Calculated properties

r2SCAN+rVV10 with HSE06 band edges run on K2LiInAs2 (space group Cmce), arsenic self-interstitial finished: emission width at 300 K (hole capture at charge -1) = 0.25 eV
r2SCAN run on Y3Ag2Au(001) surface (space group P4/mmm), terminated by Ag over Y and, on the other side, terminated by Y over Au finished: mean surface energy = 1.22 J/m², mean tensile surface stress averaged over directions = 0.5 N/m
r2SCAN with HSE06 band edges run on CaGa2As2 (space group P63/mmc), hydrogen at an interstitial site finished: transition level above valence band (0/-1) = 0.01 eV, transition level below conduction band (0/-1) = 0.47 eV
r2SCAN with HSE06 band edges run on SrCaF4 (space group R-3m), interstitial H finished: transition level above valence band (+1/-1) = 5.88 eV, transition level below conduction band (+1/-1) = 3.16 eV
r2SCAN with HSE06 band edges run on Ga5P3Se3 (space group Pmm2), Mg on Ga's site, site 2g at 0 0.34 0.01, in the growth that favours it most (remark: further charges may be stable) finished: formation energy with Fermi level at valence band top (charge +1) = 0.99 eV, formation energy with Fermi level at valence band top (charge 0) = 0.83 eV, formation energy with Fermi level at valence band top (charge -1) = 1.38 eV
HSE06 run on rutile (TiO2), complex of a substitutional niobium impurity at the titanium site and a titanium monovacancy (remark: sensitive to the host's soft mode; the host may rearrange around Nb_Ti–v_Ti(+1); the host may rearrange around Nb_Ti–v_Ti(0)) finished: metastable transition level above valence band (+1/0) = 1.28 eV, metastable transition level below conduction band (+1/0) = 2.10 eV
r2SCAN run on Ce2Ni5B4 (space group C2/m), (001) surface, ending in half a plane of Ni over Ce finished: outer atoms move out from slab middle (Ni) = -0.16 Å
HSE06 run on AgZn2GaS4(001) surface (space group I-42m), terminated by half a layer of Zn over 2 S, from the bulk band edges finished: electron affinity = 3.48 eV
r2SCAN with HSE06 band edges run on Ba3Sc4O9 (space group R-3m), substitutional zirconium impurity at the scandium site, Wyckoff 6c, x = 0, y = 0, z = 0.16 finished: unpaired electrons (charge +1) = 0.00, unpaired electrons (charge 0) = 1, unpaired electrons (charge -1) = 2
HSE06 run on monoclinic HfO2, complex of a substitutional fluorine impurity at the oxygen site and a substitutional lutetium impurity at the hafnium site finished: transition level above valence band (+1/0) = 0.22 eV, transition level below conduction band (+1/0) = 5.46 eV, transition level above valence band (0/-1) = 5.65 eV, transition level below conduction band (0/-1) = 0.04 eV
r2SCAN with HSE06 band edges run on CNAS (Ca3Al3NbSi2O14), substitutional magnesium impurity at the aluminum site finished: emission width at 300 K (electron capture at charge 0) = 0.88 eV
r2SCAN+rVV10 run on BaZnGeSe4(010) surface (space group Ama2), terminated by Se over GeSe2 (out of ZnGeSe2), Zn (out of ZnGeSe2), Se and 2 Ba finished: filled surface states above valence top = 1.37 eV, tensile surface stress averaged over directions = 0.0 N/m
r2SCAN run on Al5C3N (space group P63mc), (10-10) surface, ending in Al3CN over Al4C4 finished: outer atoms move out from slab middle (C) = 0.10 Å, outer atoms move out from slab middle (N) = -0.37 Å
r2SCAN run on Cu3Au-type Ni3Pt(110) surface, terminated by half a layer of Ni over NiPt finished: surface energy = 2.26 J/m²
r2SCAN run on Zr3Al4C6 (space group R-3m), neutral carbon monovacancy, Wyckoff position 6c at (0, 0, 0.19), C-rich limit finished: formation energy = 0.02 eV
r2SCAN+rVV10 run on In3AlAs4 (space group P-43m) finished: formation energy = -0.41 eV per atom